Simulation summary

HfSiC2 (space group R3m) (+2.25% shear strain between [11-20] and [1-100]) was studied in DFT (r2SCAN), where its ⟨d<sub>NN</sub>⟩ equals 1.960 Å, its minimum distance from Hf to its nearest neighbors equals 2.090 Å and its longest Hf–neighbour distance in the first coordination sphere equals 2.213 Å. In experiments on MgTe (P63mc), the band gap is 3.49 eV (β, wurtzite, direct). wurtzite MgTe (space group P63mc) was studied in HSE06@PBE, where its computed minimum direct band gap equals 3.284 eV. AlGa<sub>3</sub>N<sub>2</sub>P<sub>2</sub> (space group No. 8) (uniaxially strained by -2.4% along [010]) was studied in DFT (r2SCAN), where its longest P–neighbour distance in the first coordination sphere equals 2.342 Å and its mean ε<sub>trans</sub> equals 0.579 %. In₂GaAlO₆ (space group P6̄m2) was studied in revPBE+D3(BJ), where its effective mass of electrons equals 0.23 m0. Eu<sub>2</sub>P<sub>6</sub>Sn<sub>2</sub>Sr<sub>3</sub> (space group No. 55) was studied in PBE+U, where its volume per atom equals 27.1 Å³ per atom. Ca<sub>2</sub>O<sub>6</sub>RuTi (space group No. 25) was studied in MACE-MPA-0 (machine-learned potential), where its volume per atom equals 12.1 Å³ per atom. N<sub>6</sub>Nb<sub>4</sub>TaZr (space group No. 156) (at p = 20 GPa) was studied in DFT-PBE, where its unit cell dimension a equals 3.088 Å, its c equals 15.06 Å, its theoretical density equals 9.716 g cm⁻³, its ⟨d<sub>NN</sub>⟩ equals 2.170 Å, its minimum distance from Zr to its nearest neighbors equals 2.221 Å and its longest Zr–neighbour distance in the first coordination sphere equals 2.241 Å. Li2Al (space group Cmcm) was studied in DFT-PBE, where its near-Fermi-level density of states (DOS, window half-width ≈ 0.2 eV) equals 0.263 states/eV per atom.